{"formula": "CuSiAsS", "sg": "R3m", "case": "(112̄0) face, 7.5-Å-thick slab", "xc": "DFT-HSE06", "calculated smallest direct gap [eV]": 1.528}
{"formula": "MgZnSi₂O₆", "sg": "C2/c", "xc": "HSE12", "calculated smallest direct gap [eV]": 6.735}
{"formula": "Al₂Se₃", "case": "(110) thin film, ~7 Å thick, outermost Se replaced by S", "xc": "DFT-PBEsol", "calculated smallest direct gap [eV]": 2.457}
{"formula": "Sr3RuC4", "sg": "C2/m", "case": "(010) surface, 3.7 Å film", "xc": "r2SCAN+SOC", "calculated smallest direct gap [eV]": 0.443}